Within r²SCAN, rhombohedral ordered Hg0.2Zn0.8S0.2Se0.8 (R3m, rhombohedral) is found to have a theoretical smallest direct gap of 0.677 eV.
Within HSE06, tetragonal Mn2SiSe4 (I-42m, tetragonal) is found to have a theoretical smallest direct gap of 3.225 eV and a maximum site-projected spin moment of 4.369 μB.